Simulation summary

With r2SCAN with semicore states, we obtain for the 24 Ga atoms in low-density a-InGaZnO<sub>4</sub> model with ρ = 4.75 g·cm⁻³ (pristine structure from quench run 1) (remark: such values missed their lab check; a learned potential made the glass) a mean absolute C_Q(⁷¹Ga) (all sites) of 18.8 MHz and an average magnitude of C_Q(⁷¹Ga) for the 22 Ga atoms bonded to 4 O of 19.4 MHz.